{"compound": "Mg2Pb4S3Se3", "space_group": "No. 8", "method": "DFT-PBEsol", "mean electron effective mass [m_e]": 0.25}
{"compound": "ScGaAl2N4", "space_group": "No. 156", "method": "r2SCAN+D3(BJ)-ATM", "mean electron effective mass [m_e]": 0.94}
{"compound": "RbBa2SbO", "space_group": "No. 123", "method": "DFT-r2SCAN", "mean electron effective mass [m_e]": 0.18}
{"compound": "Cs2CaCdP2", "space_group": "No. 115", "method": "DFT-PBEsol", "mean electron effective mass [m_e]": 0.20}
{"compound": "Li3PTe4", "space_group": "No. 215", "method": "revTPSS", "mean electron effective mass [m_e]": 0.73}
{"compound": "K2PBr5", "space_group": "No. 5", "method": "rMS-RPBEl", "remark": "doubtful", "mean electron effective mass [m_e]": 1.25}
{"compound": "Hg2Zn3Se2Te3", "space_group": "No. 160", "method": "DFT-HSE06", "remark": "doubtful: the gap is so narrow that the bands may be inverted", "mean electron effective mass [m_e]": 0.05}
{"compound": "CdGaSbTe", "space_group": "No. 160", "method": "DFT-r2SCAN", "remark": "doubtful: the gap is so narrow that the bands may be inverted", "mean electron effective mass [m_e]": 0.02}